Calculated properties

Formula	Space group	System	Theory	Remark	Result
non-crystalline Si3N4 with 4.3 surface NH2 and 4.3 surface NH per square nanometer	-	reaction [C5H7O2]* + HfCp(OMe)3 → OMe* + [C5H7O2]Hf(C5H5)(OMe)2 (HfCp(OMe)3 = (cyclopentadienyl)trimethoxohafnium) at a full inhibitor layer of acetylacetone (enol) (bound by Hacac + NH2* → C5H7O2* + NH3; 3.4 per nm²), surface cell area 1.16 nm², p = 10 Pa	transition-state theory on optB88-vdW//r²SCAN+rVV10	not checked against measurements; from a constrained structure, not a true saddle; its edge-sharing tetrahedra may be unusually reactive; one patch of a glass that a learned potential made; the slab has a lower form; with estimated vibrations	Arrhenius activation energy at 250 °C, relative to the adsorbed state 4.41 eV; log10 of the rate constant from the adsorbed state in s⁻¹ at 250 °C -33.5; base-10 logarithm of the reactive sticking coefficient, 250 °C -42.3
B2 NiAl	Pm-3m	Ge on Al's site	RPBE	not checked against measurements	V_rel 0.8 Å3; rate of change of formation energy with (001) in-plane biaxial tensile strain -5 meV/%; formation energy change per unit tensile strain under [100] uniaxial stress -2 meV/%
N2O adsorbed on Ru(0001), with a quarter layer of O in hcp hollows (2×2)	-	coverage 0.99 per nm², intact	rev-vdW-DF2	at best metastable, as a reacted form is lower in r2SCAN+rVV10	length of the shortest adsorbate-to-surface N-Ru bond 2.03 Å
the reaction Si2H6* → SiH3SiH2* + H* on Mo(110) precovered with 7.1 F per nm²	-	1.12 nm² cell	rev-vdW-DF2	this method missed its lab check on clean surfaces' barriers; the layer rearranges into a higher form than its reference, and a lower one may exist; an adsorbate has partly split; the barrier may be far too high, as the path may not begin at the reactant's lowest pose	reverse activation barrier from the separately adsorbed products 1.56 eV
intermediate in the aqueous cleavage of the Ge-O bond of GeH2(GeH3)-OH (a cluster model of germanium) by HF2⁻	-	3 further explicit waters, etchant at 1 mol/L, associative path; at this point: adduct	ωB97M-V/SMD//B3LYP-D4	-	Wiberg bond index (WBI) for the Ge-O bond to the departing group 0.21; IAO atomic charge at the Ge centre 0.73 e; q_IAO(leaving O) -0.77 e; Wiberg bond order (WBO) of the new germanium–fluorine bond 0.47
monoclinic (P21/c) Hf0.5Zr0.5O2	-	clamped to the polar phase's (111) plane at 0% biaxial strain, in its own lowest orientation, one quasi-random Hf16Zr16O64 cell	HSE06 on r²SCAN+rVV10 geometries	not checked against measurements; the monoclinic phase is strongly distorted	offset of the highest occupied level from that of the polar Pca2_1 film, aligned at the anions -0.19 eV; ΔE_CBM vs polar Pca21 film (anion alignment) 0.08 eV
a-WO3 surface (4.1 OH nm⁻²) representing the native oxide of tungsten	-	reaction O-H* + HfCp2Me2 → O-Hf(C5H5)Me2* + CpH (HfCp2Me2 = bis(cyclopentadienyl)dimethylhafnium), surface cell area 1.46 nm², p = 10 Pa	transition-state theory on optB88-vdW//r²SCAN+rVV10	r2SCAN+rVV10 missed its lab check on sticking probabilities; a higher saddle may lie on the way; an unconfirmed saddle; one patch of a glass that a learned potential made; with estimated vibrations	log10 of the rate constant from the adsorbed state in s⁻¹ at 250 °C 1.3
amorphous Ga-Zn oxide (Ga:Zn = 1:5)	-	Zn atom (bonded to 3 O; 3.83 Å from the defect) at an O vacancy (charge 0; the missing O was bonded to 4 Zn; nearest metals Zn at 1.6 Å, Zn at 1.7 Å, Zn at 1.7 Å, Zn at 1.9 Å and Zn at 3.7 Å)	HSE06 on r²SCAN geometries	such values missed their lab check; a learned potential made the glass	nuclear quadrupole coupling constant C_Q of ⁶⁷Zn 59.2 MHz
CHNH adsorbed on Si-terminated t-WSi2(112)	-	-	r²SCAN+rVV10//rev-vdW-DF2	the same calculation in rev-vdW-DF2 missed its lab check	ΔE_form with CH4, NH3 and H2 gases as the energy reference 1.50 eV
the gas-phase reaction GeCl3(OtBu) → GeCl2(OtBu) + Cl	-	-	ωB97M-V//PBE0-D3(BJ)	-	BDE_298 376.4 kJ/mol; free energy change ΔG for the reaction at 298 K, 1 bar 333 kJ/mol; free energy change ΔG for the reaction at 500 K, 1 bar 304 kJ/mol; free energy change ΔG for the reaction at 700 K, 1 bar 275 kJ/mol
one tungsten atom on an unsupported 1H-TaS2 monolayer with a pair of sulfur vacancies stacked directly above one another in the two faces	-	adatom at its binding site	rev-vdW-DF2	the same calculation in r2SCAN+rVV10 missed its lab check	absolute out-of-plane displacement from the sheet mid-plane 1.45 Å
Mo self-diffusion along the coincidence interface of Mo(110) with Ru(0001)	-	matched at 15:16 surface cells, rotated by 24.7°, Ru strained by 3% and 0.9%	RPBE	the same calculation in r2SCAN missed its lab check; an idealized interface; metastable, as the host can rebuild around the defect; may depend on the cell's width	activation energy in the easiest direction minus the bulk value -1.02 eV
gaseous RhH2F⁺	-	quartet, rearranged, cation of: fluorodihydridorhodium	B2GP-PLYP-D3(BJ)//ωB97X-D3(BJ)	a ground state's spin is unsure	electronic energy difference E(doublet) − E(quartet) 0.16 eV
an extra Na atom in amorphous Ta50C25N25	-	relaxed from the largest voids, mean over sites	PBEsol on r²SCAN geometries	not checked against measurements; a learned potential made the glass; the glass settled further at some sites	solution energy referenced to bulk Na 1.30 eV
bare Si(100), with buckled dimers (p(2×2))	-	reaction HfCl4 → HfCl3* + Cl* (dissociative adsorption), 1.18 nm² supercell	r²SCAN+rVV10	-	bond distance of the new Hf-Si bond in the product state 2.65 Å; bond distance of the new Cl-Si bond in the product state 2.08 Å
H3P2O7⁻ in water	-	singlet, protonated at phosphoryl O ×3; ligand, in any protonation state: pyrophosphate	B3LYP-D4/C-PCM with no outer waters	-	harmonic wavenumber of the highest-frequency mode 3748 cm^-1
YRh3Si2	Imma	r2SCAN structure, axes c < a < b	r²SCAN + Boltzmann transport with a constant mean free path	this method missed its lab check; a component's sign depends on the scattering that is assumed; so anisotropic that a polycrystal's value can lie far from the mean	weak-field ordinary Hall coefficient at 295 K with the magnetic field along the a axis -3.40 ×10⁻¹⁰ m³/C; low-field Hall coefficient R0 for H ∥ b at T = 295 K 25.0 ×10⁻¹⁰ m³/C; 295 K low-field ordinary Hall coefficient (B along c, electrons negative, holes positive) 29.2 ×10⁻¹⁰ m³/C; direction-averaged ordinary low-field Hall coefficient RH at 295 K (negative for electrons) 17.0 ×10⁻¹⁰ m³/C
Ge(100)-(2×1), with one Br on each dimer atom	-	etch step (*Ge)2GeBr2 + HF(g) → (*Ge)GeBr2F + *GeH (HF breaking the Ge-Ge back bond; once the site has reacted with 1 Br2), 1.28 nm² cell	RPBE//r²SCAN+rVV10	not checked against measurements; a ligand bridges two atoms, which the equation doesn't show; includes the strain of a crowded layer; other bonds change too	E_rxn (product minus isolated reactants) 0.09 eV
an isolated pair of neutral N and Ti atoms	-	lowest electronic state found, relative to the separate atoms	scalar-relativistic PBE0	not checked against measurements	interatomic potential at 1.4 Å -4.201 eV
electron-attachment-induced cleavage of vapor-phase HfCl2(NH3) into neutral HfCl(NH3) and the atomic chlorine anion	-	-	PBE0-D3(BJ)//ωB97X-D3(BJ)	not checked against measurements	thermochemical onset at 0 K 1.47 eV
the reaction Ni(CH2CHCH2)* → Ni* + CH2CHCH2* on Ni/Si-terminated NiSi(111)	-	-	rev-vdW-DF2	this method puts whole depositions too far uphill	energy change of the surface reaction, each species adsorbed on its own -0.61 eV
metal–insulator–metal stack of a-SiO2 between Ru(0001) electrodes, with 1.1 more O atoms per nm²	-	-	DFT (PBEsol)	one small model of the interface	areal density of electrons transferred to the electrode (Bader) -1.44 per nm²
hexagonal TaSi2	P6222	Ta_i center, Si-site Ta-Si split dumbbell, nearest low-index direction ⟨1-22⟩	RPBE + dilute-defect thermodynamics	not checked against measurements	Arrhenius formation energy at 300 °C at exact stoichiometry 6.61 eV; effective formation energy at 300 °C with 0.2 at.% excess Si 8.38 eV; effective formation energy at 300 °C with 0.2 at.% excess Ta 4.55 eV
butanal adsorbed on bare Cu2O(111)	-	molecular adsorption, coverage 0.81 nm⁻²	RPBE-D3//r²SCAN+rVV10	-	adsorption energy (negative if bound) -1.20 eV